DFT results

At the r²SCAN+rVV10 level, Pm-3m TmTl (100) on a Fm-3m LiCl (100) substrate, fit 2 shows a shortest distance across of 2.74 Å and an interface dipole of 1.19 eV.